Relaxed structures from a DFT study of these cases:
- a Ge dangling bond (backed by two Si and one Ge) with N in place of the Ge near the interface of SiO2 on relaxed Si0.75Ge0.25(001)
- a Ge dangling bond (backed by two Si and one Ge) near the interface of SiO2 on relaxed Si0.75Ge0.25(001)

They can include metastable forms and reference structures, such as a clean host or a free molecule. Learned potentials proposed many of the starting structures, and made any amorphous part.

A periodic cell (Ge23H3NO72Si112, charge -2), relaxed in r2SCAN:
211
Lattice="10.9898 0 0 0 10.9898 0 0.0872 0.6446 30.3031" pbc="T T T"
H 2.73 8.367 0.021
O 10.664 5.228 0.11
O 10.917 0.406 0.292
O 5.284 9.155 0.438
O 3.51 10.991 0.362
Ge 6.607 1.236 0.538
Ge 1.734 7.348 0.561
Si 4.697 4.738 0.704
Si 6.564 6.31 0.724
Si 0.961 1.57 0.82
Si 9.868 10.233 0.789
Si 9.498 4.394 0.879
Si 5.768 8.268 1.743
Si 2.745 0.44 1.791
Si 5.602 2.944 1.939
Si 2.888 5.73 1.9
Si 0.117 8.542 1.93
Si 8.208 0.245 2.057
Si 10.824 2.999 2.18
Si 8.217 5.71 2.245
Si 4.218 7.141 3.249
Si 1.551 9.871 3.239
Si 4.153 1.647 3.265
Si 1.449 4.369 3.266
Si 9.693 7.193 3.323
Si 6.946 9.705 3.282
Si 9.536 1.59 3.492
Si 6.944 4.201 3.466
Ge 5.511 0.16 4.611
Ge 0.078 0.18 4.681
Si 2.807 3.006 4.662
Ge 0.063 5.74 4.668
Ge 5.519 5.687 4.694
Si 2.867 8.501 4.652
Si 8.346 8.493 4.732
Si 8.29 2.958 4.893
Ge 6.882 1.536 6.141
Ge 1.451 1.626 6.087
Si 4.139 4.333 6.109
Si 9.7 4.373 6.136
Ge 1.467 7.138 6.076
Ge 6.958 7.087 6.096
Si 4.171 9.831 6.089
Si 9.689 9.827 6.13
Si 2.827 0.215 7.471
Si 8.323 0.2 7.496
Si 0.067 3 7.48
Si 5.514 2.966 7.483
Si 2.803 5.717 7.471
Si 8.331 5.719 7.503
Si 0.061 8.474 7.495
Si 5.55 8.485 7.456
Si 9.674 1.627 8.816
Si 1.454 4.337 8.84
Si 6.958 4.309 8.812
Si 4.172 7.109 8.804
Si 1.457 9.832 8.837
Si 6.941 9.825 8.829
Si 4.16 1.607 8.851
Si 9.663 7.122 8.863
Ge 0.061 0.236 10.204
Ge 5.564 0.221 10.225
Si 2.832 2.994 10.216
Si 8.334 2.977 10.203
Ge 5.542 5.695 10.162
Ge 11.016 5.678 10.215
Si 2.829 8.464 10.202
Si 8.297 8.512 10.219
Ge 1.461 1.643 11.642
Si 4.196 4.338 11.599
Si 9.656 4.3 11.641
Ge 1.444 7.073 11.602
Ge 6.929 7.096 11.589
Si 4.184 9.814 11.598
Si 9.637 9.893 11.598
Ge 6.977 1.637 11.657
Si 10.962 8.462 12.877
Si 5.6 3.061 13.013
Si 2.805 5.629 12.976
Si 8.294 5.701 12.961
Si 5.523 8.448 12.985
Si 2.868 11.207 12.965
Si 8.369 0.288 13.08
Si 0.067 2.999 13.053
Si 1.377 9.807 14.151
Si 4.275 1.621 14.309
Si 9.708 7.02 14.268
Si 4.08 7.07 14.302
Si 6.996 9.767 14.294
Si 1.453 4.338 14.43
Si 6.966 4.432 14.438
Si 9.675 1.769 14.521
Si 2.602 8.391 15.564
Si 8.348 8.37 15.643
Si 2.819 2.845 15.736
Ge 0.067 11.147 15.662
Ge 5.674 11.163 15.66
Ge 10.892 5.602 15.785
Ge 5.469 5.825 15.768
Si 8.344 3.233 15.994
Ge 3.73 10.118 16.677
Si 2.011 0.817 16.84
Si 10.142 9.295 16.847
Si 0.813 7.568 16.868
Si 7.15 1.535 16.995
Si 4.27 4.181 17.058
Si 6.864 7.261 17.138
N 8.833 3.967 17.408
O 8.377 0.82 17.86
H 3.909 9.7 18.128
O 3.429 5.023 18.241
O 7.38 6.154 18.18
O 6.304 8.459 18.155
Si 5.479 2.496 18.256
O 9.767 9.677 18.429
O 1.838 0.68 18.517
O 1.023 7.362 18.525
O 4.393 1.291 18.58
Si 8.535 5.073 18.582
O 9.717 6.102 19.09
Si 8.868 10.865 19.058
O 0.94 4.823 19.168
Si 3.007 1.376 19.398
Si 2.471 4.449 19.41
Si 0.268 6.264 19.447
O 2.534 2.881 19.506
Si 6.465 9.057 19.645
O 7.518 10.274 19.738
O 5.814 3.011 19.767
O 7.976 4.489 20.034
O 9.742 0.66 20.202
O 5.024 9.591 20.212
Si 6.561 4.109 20.663
O 6.98 7.956 20.744
O 5.538 5.36 20.825
O 3.251 0.884 20.913
O 2.917 4.963 20.875
O 3.83 7.368 20.865
O 0.537 6.613 21.02
Si 4.127 5.87 21.382
Si 4.218 8.833 21.4
Si 10.307 11.304 21.674
O 0.909 0.482 21.913
O 2.874 9.564 21.913
O 10.01 9.74 21.924
O 6.777 3.43 22.118
Si 2.475 11.129 22.1
Si 6.755 7.994 22.345
Si 0.341 6.464 22.597
O 5.288 8.648 22.633
O 9.539 1.198 22.795
O 6.885 6.498 22.923
O 4.092 5.84 23.004
O 10.091 7.401 23.01
O 10.804 5.018 23.126
O 7.856 8.886 23.113
Si 9.466 8.855 23.14
O 1.693 6.819 23.447
O 2.985 0.564 23.579
Si 6.339 3.056 23.609
O 4.967 2.224 23.711
Si 9.038 1.791 24.207
O 7.463 2.082 24.213
Si 3.046 6.27 24.157
Si 6.994 5.841 24.391
O 6.197 4.432 24.463
Si 9.971 4.733 24.484
Si 3.933 1.371 24.605
O 9.824 3.14 24.56
O 8.551 5.494 24.625
O 9.924 9.369 24.577
O 2.769 4.979 25.081
O 3.748 7.389 25.109
O 9.277 0.767 25.426
O 3.015 2.404 25.441
O 6.365 6.912 25.45
O 4.68 11.425 25.715
O 10.821 5.21 25.774
Si 10.033 10.393 25.779
O 0.623 10.659 26
Si 3.139 3.842 26.149
Si 5.003 7.5 26.142
O 5.123 9.035 26.65
O 4.58 4.038 26.861
Si 4.469 10.475 27.023
O 9.386 9.759 27.125
O 2.878 10.339 27.282
O 2.122 3.898 27.38
Si 10.561 5.191 27.359
Si 1.383 10.892 27.404
O 4.754 6.588 27.46
O 9.067 5.724 27.704
O 1.253 1.457 27.759
O 10.685 3.68 27.978
Si 5.104 5.088 27.974
O 0.662 6.213 28.009
O 6.689 4.783 28.08
Si 1.139 2.979 28.246
O 5.068 11.071 28.427
O 0.607 10.019 28.525
Si 10.04 9.532 28.583
Si 7.927 5.498 28.824
O 10.079 8 29.05
O 4.435 4.93 29.441
Si 0.327 6.993 29.399
O 7.351 6.875 29.497
H 7.411 2.416 29.61
O 9.23 10.367 29.699
O 1.556 3.038 29.798
O 8.538 4.542 30
Si 5.07 11.244 30.07

A periodic cell (Ge23H3NO72Si112, charge -2), relaxed in r2SCAN:
211
Lattice="10.9898 0 0 0 10.9898 0 0.0872 0.6446 30.3031" pbc="T T T"
H 2.742 8.365 0.03
O 10.662 5.239 0.131
O 10.936 0.424 0.296
O 5.307 9.145 0.426
O 3.515 10.976 0.375
Ge 6.604 1.241 0.555
Ge 1.751 7.357 0.6
Si 4.704 4.748 0.715
Si 6.578 6.315 0.746
Si 0.984 1.582 0.839
Si 9.888 10.249 0.803
Si 9.512 4.395 0.915
Si 2.752 0.431 1.811
Si 5.766 8.275 1.759
Si 2.897 5.728 1.928
Si 5.588 2.947 1.957
Si 0.118 8.552 1.957
Si 8.212 0.247 2.067
Si 10.837 2.998 2.21
Si 8.218 5.707 2.276
Si 4.14 1.653 3.285
Si 1.449 4.38 3.295
Si 4.214 7.156 3.264
Si 9.686 7.204 3.346
Si 6.941 9.711 3.295
Si 1.553 9.88 3.26
Si 9.527 1.595 3.51
Si 6.93 4.201 3.487
Ge 5.49 0.152 4.62
Ge 0.048 0.168 4.696
Si 2.789 3.006 4.677
Ge 0.037 5.736 4.692
Ge 5.492 5.679 4.706
Si 2.852 8.499 4.661
Si 8.327 8.491 4.745
Si 8.269 2.952 4.906
Ge 1.421 1.626 6.102
Si 4.106 4.329 6.132
Ge 1.446 7.144 6.097
Ge 6.931 7.088 6.112
Si 4.141 9.826 6.106
Ge 6.856 1.538 6.162
Si 9.658 4.365 6.163
Si 9.653 9.821 6.156
Si 2.784 0.198 7.482
Si 8.284 0.186 7.512
Si 5.471 2.962 7.498
Si 11.007 2.985 7.496
Si 2.763 5.702 7.482
Si 8.282 5.702 7.519
Si 5.502 8.475 7.471
Si 11.003 8.462 7.508
Si 9.621 1.616 8.836
Si 1.413 4.321 8.843
Si 6.9 4.306 8.835
Si 4.112 7.108 8.816
Si 1.414 9.81 8.849
Si 6.896 9.813 8.836
Si 4.108 1.602 8.856
Si 9.608 7.116 8.865
Si 2.768 2.977 10.22
Si 8.271 2.965 10.202
Ge 5.444 5.673 10.191
Ge 10.955 5.657 10.209
Si 2.768 8.444 10.218
Si 8.24 8.488 10.22
Ge 5.496 11.187 10.222
Ge 10.985 11.182 10.219
Ge 1.407 1.613 11.643
Si 4.074 4.325 11.646
Si 9.588 4.286 11.637
Ge 1.373 7.049 11.618
Ge 6.847 7.098 11.593
Si 4.116 9.798 11.607
Si 9.572 9.838 11.625
Ge 6.902 1.632 11.65
Si 8.205 5.676 12.931
Si 10.896 8.415 12.916
Si 5.506 3.039 13.011
Si 10.974 2.959 13.028
Si 2.673 5.6 13.044
Si 5.437 8.441 12.999
Si 2.803 11.177 12.975
Si 8.283 11.252 13.058
Si 1.312 9.782 14.164
Si 4.191 1.612 14.319
Si 9.562 6.992 14.291
Si 3.993 7.051 14.307
Si 6.907 9.786 14.297
Si 6.873 4.427 14.409
Si 9.611 1.718 14.482
Si 1.315 4.239 14.499
Si 2.522 8.359 15.583
Si 8.261 8.404 15.638
Ge 11.006 11.136 15.673
Ge 5.648 11.222 15.692
Si 2.744 2.809 15.771
Ge 5.402 5.828 15.766
Si 8.378 3.306 15.882
Ge 10.708 5.549 15.892
Ge 3.683 10.1 16.714
Si 1.954 0.789 16.874
Si 10.058 9.306 16.857
Si 4.208 4.178 17.037
N 9.234 4.406 16.986
Si 0.717 7.568 16.955
Si 7.187 1.657 17.059
Si 6.803 7.289 17.111
O 8.435 0.993 17.939
O 7.411 6.157 18.092
O 3.389 5.027 18.23
O 6.284 8.449 18.185
H 3.853 9.673 18.166
Si 5.409 2.508 18.253
Si 8.62 5.143 18.43
O 9.697 9.718 18.432
O 4.343 1.28 18.541
O 1.792 0.658 18.555
O 0.986 7.403 18.598
Si 8.862 10.935 19.085
O 0.949 4.856 19.243
O 9.721 6.102 19.16
Si 2.978 1.368 19.403
Si 2.484 4.446 19.433
O 2.492 2.874 19.497
Si 0.278 6.29 19.534
Si 6.47 9.101 19.648
O 7.943 4.273 19.675
O 7.471 10.366 19.693
O 5.659 3.022 19.786
O 9.76 0.668 20.243
O 5.033 9.618 20.225
Si 6.586 4.084 20.55
O 7.046 8.031 20.744
O 5.65 5.398 20.781
O 3.892 7.369 20.845
O 3.275 0.885 20.908
O 3.019 4.944 20.869
O 0.55 6.649 21.086
Si 4.22 5.877 21.363
Si 4.25 8.835 21.41
Si 10.354 11.29 21.702
O 0.955 0.478 21.92
O 2.905 9.559 21.922
O 10.066 9.718 21.922
O 6.89 3.444 22.012
Si 2.521 11.129 22.112
Si 6.813 8.036 22.349
O 5.331 8.655 22.631
Si 0.382 6.489 22.671
O 9.602 1.171 22.835
O 6.978 6.534 22.898
O 4.16 5.863 22.982
O 10.128 7.416 23.091
O 7.901 8.934 23.125
O 10.859 5.032 23.162
Si 9.511 8.88 23.171
Si 6.403 3.077 23.51
O 1.76 6.845 23.462
O 3.054 0.571 23.574
O 5.048 2.21 23.623
Si 9.091 1.803 24.228
O 7.532 2.144 24.155
Si 3.121 6.285 24.154
O 6.214 4.454 24.349
Si 7.042 5.846 24.36
Si 10.024 4.726 24.52
Si 4.024 1.392 24.577
O 9.918 3.128 24.576
O 8.582 5.448 24.619
O 9.974 9.436 24.583
O 2.824 4.997 25.068
O 3.823 7.405 25.096
O 3.116 2.442 25.395
O 6.42 6.91 25.424
O 9.251 0.789 25.463
O 4.76 11.454 25.699
O 10.854 5.231 25.802
Si 10.054 10.438 25.809
O 0.637 10.743 26.004
Si 3.204 3.864 26.143
Si 5.072 7.519 26.137
O 5.196 9.061 26.619
O 4.641 4.083 26.844
Si 4.518 10.492 27.005
O 9.426 9.765 27.136
O 2.919 10.329 27.2
O 2.183 3.896 27.369
Si 10.603 5.187 27.395
Si 1.44 10.907 27.398
O 4.825 6.62 27.458
O 9.108 5.71 27.733
O 1.37 1.464 27.788
O 10.745 3.661 27.969
Si 5.151 5.116 27.986
O 0.708 6.196 28.049
O 6.729 4.79 28.093
Si 1.208 2.986 28.262
O 5.069 11.078 28.427
O 0.661 10.024 28.507
Si 10.093 9.539 28.593
Si 7.963 5.496 28.857
O 10.125 8.004 29.037
O 4.456 4.959 29.435
Si 0.36 6.994 29.432
O 7.383 6.873 29.52
H 7.394 2.423 29.619
O 9.278 10.377 29.698
O 1.59 3.063 29.818
O 8.562 4.53 30.026
Si 5.077 11.241 30.082

A periodic cell (Ge23H3NO72Si112, charge -1, net moment 1 μB), relaxed in r2SCAN:
211
Lattice="10.9898 0 0 0 10.9898 0 0.0872 0.6446 30.3031" pbc="T T T"
H 2.736 8.368 0.061
O 10.65 5.251 0.152
O 10.928 0.417 0.303
O 5.295 9.14 0.431
O 3.509 10.969 0.38
Ge 6.595 1.232 0.551
Ge 1.738 7.351 0.599
Si 4.692 4.74 0.713
Si 6.569 6.302 0.748
Si 0.974 1.579 0.834
Si 9.879 10.239 0.797
Si 9.503 4.39 0.919
Si 2.741 0.427 1.806
Si 5.758 8.265 1.754
Si 2.881 5.722 1.926
Si 5.58 2.936 1.953
Si 0.105 8.54 1.956
Si 8.2 0.238 2.062
Si 10.826 2.99 2.21
Si 8.204 5.694 2.283
Si 4.131 1.643 3.285
Si 1.432 4.37 3.298
Si 4.201 7.143 3.266
Si 9.672 7.19 3.349
Si 6.929 9.704 3.295
Si 1.535 9.87 3.26
Si 9.514 1.585 3.507
Si 6.914 4.19 3.49
Ge 5.481 0.146 4.627
Ge 0.041 0.165 4.696
Si 2.777 2.995 4.681
Ge 0.026 5.728 4.7
Ge 5.482 5.675 4.71
Si 2.839 8.491 4.666
Si 8.313 8.483 4.748
Si 8.256 2.942 4.909
Ge 1.41 1.617 6.104
Si 4.097 4.324 6.128
Ge 1.432 7.135 6.098
Ge 6.917 7.081 6.113
Si 4.13 9.819 6.11
Si 9.646 9.816 6.149
Ge 6.844 1.528 6.165
Si 9.645 4.355 6.169
Si 2.774 0.194 7.486
Si 8.276 0.178 7.513
Si 5.459 2.955 7.499
Si 11.002 2.974 7.502
Si 2.754 5.698 7.484
Si 8.265 5.701 7.526
Si 5.496 8.467 7.475
Si 10.995 8.458 7.508
Si 9.614 1.6 8.845
Si 1.403 4.316 8.847
Si 6.876 4.303 8.847
Si 4.103 7.099 8.821
Si 6.888 9.808 8.841
Si 4.099 1.596 8.861
Si 9.599 7.111 8.869
Si 1.401 9.807 8.853
Si 2.76 2.972 10.224
Si 8.26 2.959 10.204
Ge 5.431 5.676 10.209
Ge 10.949 5.655 10.208
Si 2.761 8.443 10.218
Si 8.231 8.486 10.226
Ge 5.492 11.187 10.225
Ge 10.979 11.175 10.232
Ge 1.402 1.608 11.645
Si 9.584 4.284 11.629
Ge 1.365 7.045 11.616
Ge 6.837 7.099 11.599
Si 4.11 9.799 11.604
Si 9.562 9.834 11.636
Ge 6.894 1.629 11.652
Si 4.061 4.314 11.66
Si 8.197 5.671 12.925
Si 10.899 8.407 12.925
Si 5.502 3.033 13.019
Si 10.962 2.955 13.024
Si 5.427 8.445 13.003
Si 2.801 11.177 12.977
Si 2.65 5.605 13.058
Si 8.274 11.251 13.061
Si 1.311 9.784 14.169
Si 4.186 1.609 14.326
Si 3.988 7.049 14.312
Si 9.544 6.984 14.292
Si 6.896 9.794 14.3
Si 6.869 4.431 14.409
Si 9.612 1.71 14.481
Si 1.284 4.221 14.522
Si 2.527 8.363 15.582
Si 8.251 8.41 15.633
Ge 11.008 11.136 15.679
Ge 5.651 11.235 15.701
Si 2.738 2.804 15.782
Ge 5.399 5.829 15.766
Si 8.395 3.318 15.866
Ge 10.699 5.557 15.913
Ge 3.687 10.103 16.725
Si 1.954 0.786 16.886
N 9.287 4.456 16.939
Si 10.046 9.31 16.858
Si 4.21 4.179 17.036
Si 0.713 7.573 16.972
Si 7.205 1.678 17.068
Si 6.797 7.297 17.108
O 8.456 1.009 17.932
O 7.429 6.154 18.058
O 3.397 5.04 18.219
O 6.29 8.447 18.188
H 3.859 9.666 18.173
Si 5.413 2.511 18.256
Si 8.647 5.164 18.415
O 9.687 9.72 18.429
O 4.351 1.282 18.537
O 1.8 0.659 18.561
O 0.998 7.424 18.606
O 9.74 6.12 19.149
Si 8.865 10.947 19.087
O 0.965 4.875 19.236
Si 2.987 1.375 19.407
Si 2.499 4.457 19.429
O 2.502 2.884 19.469
Si 0.295 6.306 19.545
O 7.958 4.269 19.632
Si 6.475 9.112 19.65
O 7.463 10.387 19.673
O 5.671 3.032 19.78
O 9.768 0.674 20.239
O 5.035 9.625 20.218
Si 6.608 4.092 20.537
O 7.062 8.051 20.745
O 5.674 5.409 20.768
O 3.909 7.373 20.842
O 3.285 0.903 20.911
O 3.045 4.944 20.86
O 0.564 6.658 21.092
Si 4.243 5.882 21.361
Si 4.258 8.841 21.408
Si 10.364 11.292 21.7
O 0.965 0.483 21.91
O 2.911 9.566 21.91
O 10.073 9.72 21.91
O 6.912 3.452 21.996
Si 2.529 11.136 22.111
Si 6.825 8.051 22.352
O 5.341 8.669 22.627
Si 0.395 6.498 22.68
O 9.612 1.172 22.831
O 6.987 6.547 22.895
O 4.173 5.865 22.977
O 10.135 7.421 23.09
O 7.913 8.946 23.13
O 10.875 5.038 23.164
Si 9.523 8.888 23.169
Si 6.414 3.082 23.496
O 1.775 6.855 23.461
O 3.065 0.573 23.572
O 5.061 2.211 23.612
O 7.544 2.154 24.144
Si 9.1 1.807 24.223
Si 3.134 6.289 24.152
O 6.22 4.46 24.331
Si 7.052 5.85 24.353
Si 10.034 4.725 24.517
Si 4.037 1.397 24.571
O 9.933 3.128 24.572
O 8.59 5.446 24.61
O 10.002 9.448 24.572
O 2.828 5.002 25.064
O 3.84 7.405 25.095
O 3.127 2.447 25.387
O 6.434 6.907 25.426
O 9.251 0.792 25.458
O 4.765 11.458 25.697
O 10.856 5.231 25.806
Si 10.063 10.446 25.803
O 0.642 10.761 26.009
Si 3.207 3.866 26.137
Si 5.088 7.521 26.137
O 5.211 9.064 26.617
O 4.643 4.09 26.841
Si 4.523 10.49 26.997
O 9.433 9.764 27.126
O 2.926 10.318 27.197
O 2.187 3.892 27.366
Si 10.603 5.174 27.396
Si 1.449 10.903 27.401
O 4.839 6.627 27.463
O 9.108 5.699 27.742
O 1.395 1.456 27.812
O 10.748 3.648 27.967
Si 5.15 5.119 27.984
O 6.725 4.781 28.106
O 0.706 6.178 28.064
Si 1.216 2.983 28.261
O 5.066 11.076 28.427
O 0.664 10.018 28.507
Si 10.095 9.536 28.582
Si 7.961 5.486 28.86
O 10.121 8.001 29.032
O 4.448 4.962 29.434
Si 0.347 6.989 29.432
O 7.383 6.863 29.531
H 7.392 2.421 29.624
O 9.277 10.37 29.692
O 1.583 3.069 29.825
O 8.559 4.521 30.033
Si 5.068 11.234 30.076

A periodic cell (Ge23H3NO72Si112), relaxed in r2SCAN:
211
Lattice="10.9898 0 0 0 10.9898 0 0.0872 0.6446 30.3031" pbc="T T T"
H 2.74 8.371 0.077
O 10.649 5.264 0.168
O 10.929 0.413 0.303
O 5.29 9.142 0.433
O 3.511 10.967 0.379
Ge 6.595 1.228 0.54
Ge 1.735 7.347 0.587
Si 4.69 4.735 0.702
Si 6.569 6.294 0.738
Si 0.972 1.58 0.824
Si 9.878 10.233 0.78
Si 9.503 4.388 0.915
Si 5.761 8.258 1.74
Si 2.739 0.427 1.795
Si 5.582 2.931 1.941
Si 2.876 5.718 1.915
Si 0.103 8.532 1.943
Si 8.199 0.232 2.048
Si 10.823 2.985 2.204
Si 8.199 5.687 2.279
Si 4.134 1.637 3.276
Si 1.429 4.362 3.291
Si 4.2 7.13 3.259
Si 9.671 7.182 3.341
Si 6.929 9.701 3.285
Si 1.528 9.863 3.252
Si 9.512 1.576 3.497
Si 6.91 4.185 3.483
Ge 5.484 0.144 4.624
Ge 0.046 0.165 4.69
Si 2.779 2.988 4.678
Ge 0.028 5.723 4.694
Ge 5.485 5.673 4.707
Si 2.838 8.486 4.662
Si 8.312 8.48 4.744
Si 8.255 2.935 4.903
Ge 1.411 1.609 6.097
Si 4.101 4.322 6.12
Ge 1.429 7.126 6.088
Ge 6.917 7.077 6.106
Si 4.134 9.816 6.104
Si 9.652 9.816 6.138
Ge 6.843 1.521 6.157
Si 9.649 4.351 6.16
Si 2.778 0.196 7.484
Si 8.279 0.178 7.508
Si 0.021 2.969 7.5
Si 5.464 2.951 7.496
Si 2.757 5.7 7.482
Si 8.266 5.703 7.523
Si 5.505 8.464 7.473
Si 11.004 8.457 7.504
Si 9.623 1.593 8.845
Si 1.403 4.319 8.848
Si 6.874 4.305 8.847
Si 4.113 7.093 8.822
Si 6.891 9.81 8.841
Si 4.107 1.592 8.861
Si 9.608 7.106 8.869
Si 1.403 9.811 8.852
Si 2.769 2.971 10.228
Si 8.267 2.959 10.207
Ge 5.444 5.681 10.217
Ge 10.961 5.661 10.214
Si 2.77 8.445 10.22
Si 8.238 8.489 10.23
Ge 5.505 11.192 10.23
Ge 10.991 11.181 10.238
Ge 1.41 1.611 11.648
Si 9.595 4.288 11.627
Ge 1.374 7.048 11.617
Ge 6.846 7.102 11.603
Si 4.122 9.804 11.604
Si 9.572 9.841 11.639
Ge 6.904 1.63 11.656
Si 4.076 4.315 11.662
Si 8.209 5.677 12.931
Si 10.916 8.41 12.934
Si 5.517 3.035 13.027
Si 10.973 2.96 13.031
Si 5.44 8.451 13.01
Si 2.813 11.185 12.983
Si 2.659 5.615 13.066
Si 8.286 11.256 13.069
Si 1.325 9.791 14.177
Si 4.198 1.613 14.333
Si 9.557 6.986 14.299
Si 4.003 7.052 14.321
Si 6.907 9.802 14.308
Si 6.881 4.438 14.416
Si 9.626 1.712 14.489
Si 1.29 4.226 14.533
Si 2.545 8.372 15.587
Si 8.263 8.416 15.637
Ge 11.023 11.141 15.688
Ge 5.665 11.245 15.71
Si 2.752 2.81 15.79
Ge 5.415 5.834 15.774
Si 8.412 3.325 15.87
Ge 10.715 5.566 15.93
Ge 3.704 10.111 16.734
Si 1.97 0.793 16.894
N 9.309 4.469 16.933
Si 10.056 9.317 16.864
Si 4.226 4.184 17.044
Si 0.727 7.584 16.98
Si 7.222 1.687 17.076
Si 6.811 7.305 17.117
O 8.478 1.012 17.921
O 7.447 6.154 18.051
O 3.413 5.057 18.212
O 6.307 8.454 18.191
H 3.88 9.668 18.177
Si 5.427 2.514 18.266
Si 8.667 5.172 18.42
O 9.695 9.724 18.429
O 4.366 1.283 18.54
O 1.815 0.664 18.563
O 1.015 7.439 18.608
O 9.76 6.133 19.143
Si 8.877 10.956 19.089
O 0.984 4.889 19.228
Si 3 1.385 19.412
O 2.521 2.896 19.44
Si 2.517 4.47 19.426
O 7.975 4.272 19.628
Si 0.314 6.318 19.551
Si 6.487 9.124 19.656
O 7.468 10.404 19.663
O 5.69 3.036 19.784
O 9.781 0.687 20.232
O 5.043 9.631 20.213
Si 6.626 4.099 20.543
O 5.691 5.416 20.763
O 3.925 7.378 20.841
O 7.08 8.069 20.751
O 3.288 0.922 20.917
O 3.067 4.946 20.856
O 0.583 6.667 21.093
Si 4.261 5.888 21.362
Si 4.267 8.848 21.408
Si 10.368 11.296 21.697
O 0.969 0.483 21.91
O 2.918 9.574 21.9
O 10.066 9.724 21.89
O 6.927 3.458 22
Si 2.534 11.141 22.113
Si 6.836 8.063 22.36
O 5.351 8.682 22.627
Si 0.409 6.508 22.683
O 9.612 1.172 22.825
O 6.99 6.555 22.894
O 4.186 5.868 22.977
O 10.148 7.43 23.085
O 7.924 8.951 23.145
O 10.891 5.047 23.163
Si 9.536 8.897 23.162
Si 6.422 3.086 23.499
O 1.79 6.866 23.462
O 3.071 0.574 23.572
O 5.063 2.222 23.612
O 7.545 2.149 24.145
Si 9.102 1.809 24.218
Si 3.146 6.293 24.152
O 6.235 4.465 24.334
Si 7.064 5.856 24.352
Si 10.043 4.729 24.509
Si 4.042 1.402 24.569
O 9.934 3.133 24.557
O 8.604 5.459 24.605
O 10.038 9.471 24.552
O 2.833 5.006 25.061
O 3.854 7.405 25.097
O 3.127 2.446 25.387
O 6.449 6.909 25.431
O 9.262 0.799 25.457
O 4.769 11.461 25.696
O 10.865 5.223 25.805
Si 10.08 10.456 25.793
O 0.655 10.778 26.015
Si 3.209 3.867 26.131
Si 5.101 7.522 26.137
O 5.225 9.065 26.619
O 4.645 4.09 26.838
Si 4.53 10.488 26.99
O 9.446 9.76 27.109
O 2.936 10.307 27.204
O 2.191 3.894 27.364
Si 10.607 5.16 27.39
Si 1.463 10.901 27.405
O 4.852 6.63 27.467
O 9.114 5.688 27.742
O 1.423 1.45 27.836
O 10.752 3.634 27.966
Si 5.152 5.118 27.977
O 6.724 4.77 28.114
O 0.707 6.162 28.07
Si 1.226 2.98 28.259
O 5.073 11.077 28.424
O 0.671 10.014 28.508
Si 10.101 9.533 28.565
Si 7.965 5.477 28.854
O 10.122 7.999 29.025
O 4.446 4.96 29.43
Si 0.342 6.984 29.424
O 7.39 6.856 29.532
H 7.4 2.425 29.622
O 9.279 10.364 29.679
O 1.583 3.079 29.828
O 8.563 4.516 30.033
Si 5.068 11.232 30.065
